Calculated properties

α-cristobalite SiO2(101) with 4.9 single silanols per nm², reaction O-AlMe2* + OH → O-AlMe(OH)* + Me (ligand's substitution by a radical; following O-H* + AlMe3 → O-AlMe2* + CH4; the grafted Al is bonded to one O and one OH of the surface), 1.63 nm² cell by RPBE//r2SCAN+rVV10 (remark: not checked against measurements) -> barrier height measured from the separated reactants -2.06 eV, reverse barrier (from an intermediate) 0.17 eV, overall barrier for reaction and desorption, taken as the largest uphill energy difference from any earlier to any later state 0.09 eV
a-C:H (36 at.% H, C₉₆H₅₄), one CH4 molecule, at one cell's bottleneck, centred 1.8 Å from the nearest atom of the undisturbed glass, closest contact H to H 1.66 Å, at the transition state by r2SCAN+rVV10 (remark: the glass is a bond-switching model; a lower path may be missing) -> guest harm. vib. freq. (7th highest, glass fixed) 1380 1/cm, guest harm. vib. freq. (8th highest, glass fixed) 1360 1/cm, guest harm. vib. freq. (9th highest, glass fixed) 1350 1/cm, guest harm. vib. freq. (10th highest, glass fixed) 710 1/cm, guest harm. vib. freq. (11th highest, glass fixed) 560 1/cm, guest harm. vib. freq. (12th highest, glass fixed) 430 1/cm
am-InGaZnO₄, O atom (bonded to 2 Ga and 1 Zn at 1.84 to 1.91 Å), defect-free, quenched sample 7 by HSE06 on r2SCAN geometries (remark: such values missed their lab check; a learned potential made the glass) -> ¹⁷O quadrupolar coupling constant C_Q 4.57 MHz
Ge–Si bond cleavage in Ge(SiH₃)₃-SiH₃ (a cluster model of SiGe) by OH⁻ in aqueous solution, 3 further explicit waters, etchant at 1 mol/L, direct path with no adduct by ωB97M-V/C-PCM//B3LYP-D4 (remark: this method missed its lab check; the change with temperature is unreliable; ωB97M-V's barriers for Ge and SiGe are far above those from measured etch rates) -> log10 of the Eyring rate constant per bond (s⁻¹) at 80 °C and 1 M etchant -7.8
(Mg, Si)-codoped w-GaN with Mg on 8.33% and Si on 8.33% of cation sites, (0001) film at -2% biaxial strain, one quasi-random Ga40Mg4Si4N48 cell by GGA-PBEsol (remark: not checked against measurements) -> a lattice parameter 3.112 Å, lattice constant c 5.225 Å
PtF* + H* → Pt* + HF* on the Si-terminated PtSi(011) surface (lattice parameters b < a < c) by harmonic transition-state theory on r2SCAN+rVV10//rev-vdW-DF2 (remark: the same calculation in rev-vdW-DF2 missed its lab check on barriers) -> log10 of the forward rate constant in site⁻¹ s⁻¹ at 200 °C and unit coverages -3.6, log10 of the forward rate constant in site⁻¹ s⁻¹ at 300 °C and unit coverages -0.8, log10 of the forward rate constant in site⁻¹ s⁻¹ at 400 °C and unit coverages 1.1, log10 of the reverse reaction rate per site in s⁻¹ at unit coverages and 300 °C 6.0
ferroelectric orthorhombic hafnium dioxide, O vacancy (V_O), charge -1, spin 1/2, on the O site with 4 Hf at a mean 2.18 Å, about C1 symmetry, nucleus: Hf with 6 O at 2.10 to 2.22 Å, 3.31 Å from the atom with the most spin by PBEsol on HSE06 geometries (remark: the electron may be partly the host's own) -> Voronoi atomic spin population ρ 0.172 electrons
amorphous In-Ga-Zn-O (In:Ga:Zn = 5:1:6), In atom (neighbours O at 1.98, 2.10, 2.10, 2.28 and 2.56 Å; nearest metal Ga at 3.08 Å; 2.72 Å from the defect) at an O vacancy holding one H (charge 0; as H on metal; the missing O was bonded to 3 In and 1 Ga; nearest metals In at 2.2 Å, Ga at 2.5 Å, In at 2.7 Å, In at 2.9 Å and Zn at 3.4 Å) by LAK on r2SCAN geometries (remark: not checked against measurements; a learned potential made the glass; it may ionize in a larger cell; the isotropic part lacks core polarization; this form is never the stable one in HSE06) -> a_iso(¹¹⁵In) 70.8 MHz, weakest principal hyperfine coupling to the indium-115 nucleus 69.2 MHz, principal ¹¹⁵In hyperfine coupling constant of intermediate magnitude 69.9 MHz, ¹¹⁵In hyperfine interaction along the principal axis of strongest coupling 73.3 MHz
Si₀.₅Ge₀.₅(100)-(2×1), with one H on each dimer atom, etch step (*Ge)GeH3 + H(g) → *Ge• + GeH4(g) (H• breaking the last Ge-Ge back bond; once the site has reacted with 2 H2), 1.22 nm² cell by r2SCAN+rVV10 (remark: one random arrangement of the alloy) -> difference in zero-point vibrational energy between the separated products and the separated reactants 0.16 eV
bare Rh(111) slab, F atom (bonded to S; one of 2 alike) of intact adsorbed SF4, coverage 1.01 per nm² by r2SCAN ΔSCF on r2SCAN+rVV10 geometries (remark: its lab check passed, but had no case like this) -> Fermi-referenced F 1s XPS binding energy calibrated to a single measured peak 684.77 eV
*CH₂N → *HCN + *H over Mo(110) by harmonic transition-state theory on rev-vdW-DF2 (remark: this method missed its lab check on barriers) -> base-10 logarithm of the forward reaction rate constant in s⁻¹ at 200 °C 10.4, base-10 logarithm of the forward reaction rate constant in s⁻¹ at 300 °C 10.9, base-10 logarithm of the forward reaction rate constant in s⁻¹ at 400 °C 11.2, log10 of the reverse reaction rate per site in s⁻¹ at unit coverages and 300 °C 3.7
a free-standing (110) film of 8 cation layers cut from monoclinic (P21/c) ZrO2, with 2 H2O taken up on each face per 39 Å² cell by r2SCAN+rVV10 (remark: not checked against measurements) -> interlayer relaxation between cation layers 1 and 2 relative to the bulk (numbered from the surface, averaged over both faces) -6.3 %, interlayer relaxation between cation layers 2 and 3 relative to the bulk (numbered from the surface, averaged over both faces) 2.5 %, interlayer relaxation between cation layers 3 and 4 relative to the bulk (numbered from the surface, averaged over both faces) -1.9 %, interlayer relaxation between cation layers 4 and 5 relative to the bulk (numbered from the surface, averaged over both faces) 1.1 %
monoclinic (P21/c) ZrO2 with Ce on 6.25% of the cation sites, with the dopants filling adjacent cation planes in turn, normal to the polar phase's c axis, stress-free, Zr30Ce2O64 cell by DFT-LDA -> smallest pseudocubic lattice constant 5.112 Å, intermediate pseudo-cubic cell parameter 5.203 Å, longest pseudocubic axis 5.263 Å
gas-phase reaction AlMe2Cl(py) → AlMe2Cl + pyridine, py: pyridine by a collision-limit estimate on CCSD(T)//PBE0-D3(BJ) (remark: not checked against measurements) -> log10 of the upper limit to the high-pressure-limit rate constant (s⁻¹) at 200 °C 4.6, log10 of the upper limit to the high-pressure-limit rate constant (s⁻¹) at 300 °C 7.1, log10 of the upper limit to the high-pressure-limit rate constant (s⁻¹) at 400 °C 8.7
the reaction Ru(acac)2(CO)2(g) + 6 HCOOH(g) → Ru(s) + 18 CO(g) + 13 H2(g), acac: acetylacetonate by optB88-vdW//rev-vdW-DF2 (remark: this method missed its lab check, putting depositions too far uphill) -> electronic reaction energy ΔE_r 22.15 eV, Gibbs free energy change at 200 °C for gaseous reactants and products each at 1 bar 2.41 eV, Gibbs free energy change at 300 °C for gaseous reactants and products each at 1 bar -0.95 eV, Gibbs free energy change at 400 °C for gaseous reactants and products each at 1 bar -4.31 eV
orthorhombic Hf0.5Zr0.5O2(100) on amorphous SiO2, O atom (bonded to 2 Hf at 2.05 to 2.13 Å and 1 Zr at 2.13 Å; 2.7 Å from the defect's centre; 5.6 Å into the orthorhombic Hf0.5Zr0.5O2 from the interface) at an O vacancy (charge 0; 3.0 Å into the orthorhombic Hf0.5Zr0.5O2 from the interface) in a stack by HSE (remark: one small model of the interface; the alloy is an ordered stand-in) -> q_IAO(O) in the ground state -0.78 e
zinc-blende carborundum, migration of the In interstitial, path: the lowest for long-range travel, charge +3 by GGA-PBEsol (remark: not checked against measurements) -> lowest eigenvalue of the saddle-point elastic dipole tensor relative to the orientation-averaged ground state (positive for lattice expansion) -7.4 eV, middle principal value of the elastic dipole difference between the transition state and the orientational average of the ground state, positive for expansion -4.7 eV, largest principal value of the saddle-point elastic dipole tensor relative to the orientationally averaged ground-state dipole tensor (positive for lattice expansion) 21.7 eV
In-Ga-O in the amorphous phase (In:Ga at. ratio 1:5), Ga atom (neighbours O at 1.80, 1.82, 1.85 and 1.90 Å; nearest metal Ga at 3.00 Å; 3.07 Å from the defect) at interstitial H (charge 0; as unbonded H; nearest metals Ga at 2.2 Å, Ga at 2.9 Å, Ga at 3.0 Å, Ga at 3.1 Å and Ga at 3.1 Å) by r²SCAN (remark: a learned potential made the glass; this form is never the stable one in HSE06) -> site-projected s spin magnetisation (PAW sphere) -0.001 electrons, p component of the local spin magnetization in the PAW sphere -0.001 electrons, local d spin magnetization in the PAW sphere 0.000 electrons
amorphous Al₂O₃ film surface carrying 7.2 fluorine atoms per nm², ligand transfer F* + Al(CH3)3 → CH3* + AlF(CH3)2, which hands CH3 to a top Al atom (originally bonded to 2 O and 2 F), 1.11 nm² cell by r2SCAN+rVV10 (remark: one patch of a glass that a learned potential made; the surface is metastable, as it has a lower form) -> bond length of the newly formed C–Al bond in the product state 1.92 Å
amorphous Ga-Zn oxide (Ga:Zn = 1:1), Ga atom (neighbours O at 1.86, 1.87, 1.91 and 2.01 Å; nearest metal Zn at 2.91 Å; 5.91 Å from the defect) at an O vacancy holding one H (charge 0; as H on metal; the missing O was bonded to 2 Ga and 1 Zn; nearest metals Ga at 1.8 Å, Zn at 2.0 Å, Ga at 2.9 Å, Zn at 3.0 Å and Zn at 3.1 Å) by LAK on r2SCAN geometries (remark: not checked against measurements; a learned potential made the glass; the isotropic part lacks core polarization; this form is never the stable one in HSE06) -> isotropic hyperfine coupling a_iso of gallium-69 50.7 MHz, ⁶⁹Ga hyperfine tensor principal component with the smallest absolute value 48.2 MHz, intermediate-magnitude ⁶⁹Ga A-tensor principal component 48.4 MHz, largest-magnitude ⁶⁹Ga A-tensor principal component 55.5 MHz
In-Ga-O in the amorphous phase (In:Ga at. ratio 1:1), O atom (bonded to 1 In and 2 Ga at 1.83 to 2.11 Å), defect-free, quenched sample 1 by LAK on r2SCAN geometries (remark: such values missed their lab check; a learned potential made the glass) -> ¹⁷O quadrupolar coupling constant C_Q 5.38 MHz
Si₂N₂O in non-crystalline form, reaction Si-O + H2 → Si-H + H-O of one molecule with one Si-O bond, mean over 3 typical bonds by r2SCAN+rVV10 (remark: this method missed its lab check on reaction energies; a learned potential made the glass; at some sites the attacked bond doesn't fully break) -> Δ_rE relative to the infinitely separated molecule and glass, negative if exoergic 2.08 eV
adsorbate-free Cu(110), recoil ejection of Cu from the surface, kick along the outward normal to the Cu atom, which has 11 Cu-Cu bonds to the surface and lies 1.14 Å below the highest atom, 0.72 nm² cell at 0 K, one trajectory after a recoil of 5.978 eV by r2SCAN molecular dynamics -> vertical rise Δz of Cu at 13.75 fs 0.58 Å, vertical rise Δz of Cu at 25.12 fs 1.02 Å, vertical rise Δz of Cu at 39.34 fs 1.56 Å, vertical rise Δz of Cu at 51.33 fs 2.01 Å, vertical rise Δz of Cu at 66.21 fs 2.55 Å, vertical rise Δz of Cu at 82.55 fs 3.08 Å
gaseous MnO2F, name: fluorodioxomanganese by ωB97X-D3(BJ) (remark: a ground state's spin is unsure) -> central atom–ligand distance d(Mn–O) 1.542 Å, d(Mn–F) 1.730 Å, F–Mn–O interatomic angle 119 degrees, θ(O–Mn–O) 123 degrees